{"compound": "bond scission in AlH(CH3)2* to give AlH(CH3)* and CH3* on Al-terminated Al3Ti(110) with a pre-existing Cl adlayer of 10.0 atoms per nm²", "system": "1.4 nm² cell", "method": "r2SCAN+rVV10//rev-vdW-DF2", "remark": "the same calculation in rev-vdW-DF2 missed its lab check on clean surfaces' barriers; the layer has a lower arrangement that the search missed; the surface itself rearranges; may include a further rebuilding of the surface; only an estimate, as no saddle converged; it binds differently on the clean surface; the clean surface's value is doubtful; the top lies below the separated reactants or products", "energy of the transition state less that on the clean surface, both relative to the gas [eV]": 1.35}
{"compound": "reaction Mo(PhEt)2* → Mo(cyclo[C(CHCH3)CHCHCHCHCH])(PhEt)* + H* on Mo(321) precovered with 7.8 H per nm²", "system": "1.67 nm² cell, PhEt: ethylbenzene", "method": "optB88-vdW//rev-vdW-DF2", "remark": "the same calculation in rev-vdW-DF2 missed its lab check on clean surfaces' barriers; it binds differently on the clean surface", "energy of the transition state less that on the clean surface, both relative to the gas [eV]": 1.04}
{"compound": "reaction Cu(Me-amd)* → Cu(CH3NC(CH3)NCH2)* + H* on Al-terminated θ-CuAl2(001) precovered with 2.2 Me-amd per nm²", "system": "1.83 nm² cell, Me-amd: N,N'-dimethylacetamidinate", "method": "rev-vdW-DF2", "remark": "this method missed its lab check on clean surfaces' barriers; the layer has a lower arrangement that the search missed; the surface itself rearranges; the layer rearranges into a higher form than its reference, and a lower one may exist; the clean surface was searched harder than the layer; the clean surface's cell may differ in width", "energy of the transition state less that on the clean surface, both relative to the gas [eV]": 1.48}
{"compound": "reaction Ru(cymene)(chd)* → Ru(chd)* + cymene* on Ru(10-15) precovered with 0.6 cymene per nm²", "system": "1.69 nm² cell, chd: 1,3-cyclohexadiene, cymene: p-cymene", "method": "RPBE//rev-vdW-DF2", "remark": "the barrier may be far too high, as the path may not begin at the reactant's lowest pose; the search may have missed a lower arrangement of the layer; the clean surface was searched harder than the layer", "energy of the transition state less that on the clean surface, both relative to the gas [eV]": 1.31}